Simulation summary

- clean Mo(110), reaction [CHO2]* + MoCl5 → Cl* + [CHO2]MoCl4* at a full inhibitor layer of HCOOH (bound by HCOOH → CHO2* + ½ H2; 7.2 per nm²), A = 1.54 nm², P = 10 Pa: transition-state theory on optB88-vdW//r²SCAN+rVV10 (remark: not checked against measurements; each molecule is taken to wait as the bound ion; from a constrained structure, not a true saddle; the constraint may raise the top; with estimated vibrations) base-10 logarithm of the reverse rate coefficient in s⁻¹ at 400 °C 10.2
- bare W(110), reaction Si2Cl6 → Si(SiCl3)Cl2* + Cl* at a full inhibitor layer of (dimethylamino)trimethylsilane (bound by SiMe3(NMe2) → SiC5H14N* + ½ H2; 2.0 per nm²), 1.48 nm² cell, gas at 10 Pa: transition-state theory on optB88-vdW//r²SCAN+rVV10 (remark: not checked against measurements; from a constrained structure, not a true saddle; other bonds change too; the inhibitors move aside, over an unknown barrier; the top may be a constrained point on the way into the layer; with estimated vibrations) base-10 logarithm of the reverse rate coefficient in s⁻¹ at 400 °C -14.1